Simulation summary

According to DFT-PBEsol, Mg2CdHgSe4 (P3m1) has a K0 of 49 GPa. According to MACE-MPA-0 (machine-learned potential), ZrTi2N4 (Cmcm, no. 63) has a K0 of 254 GPa.